The etch step (*O)3HfF + HF(g) + H2O(g) → (*O)2HfF2···*OH + H2O(g) (HF adding across the Hf-O back bond, with H2O as the proton's relay; Hf in place of the reacting Si atom) on α-cristobalite SiO2(101) slab terminated by 4.9 single Si–OH groups per nm² of surface (1.63 nm² surface cell) was studied in r2SCAN+rVV10, where its change in perpendicular dipole moment per cell from the starting surface to the end of the step (positive towards the vacuum, any evolved gas removed) equals -0.24 e Å.

Within r2SCAN+rVV10, the etch step (*Si)3Si(OH) + HCl(g) → (*Si)3SiCl + H2O(g) (HCl replacing OH) on Si(111) surface with each topmost Si atom capped by a single OH (1.15 nm² surface cell) (remark: the saddle covers only a later part of the step) is found to have an outward dipole moment of the cell at the TS relative to the unreacted surface of -0.10 e Å, a Hirshfeld charge on the reacting Si atom at the transition state of 0.15 e, a Hirshfeld charge on the reacting O atom at the transition state of -0.17 e, a Hirshfeld charge on the reacting Cl atom at the transition state of -0.17 e and a Hirshfeld charge on the reacting H atom at the transition state of 0.16 e.

The etch step (*N)2(*NH)SiF + HF(g) + H2O(g) → (*N)2SiF2···*NH2 + H2O(g) (HF adding across the Si-N back bond (to *NH), with H2O as the proton's relay) on β-Si3N4(0001) slab covered with 6.0 F/nm² and 6.0 NH/nm² (1.50 nm² surface cell) was studied in r2SCAN+rVV10, where its outward dipole moment of the cell at the TS relative to the unreacted surface equals 0.02 e Å and its change in perpendicular dipole moment per cell from the starting surface to the end of the step (positive towards the vacuum, any evolved gas removed) equals -0.18 e Å.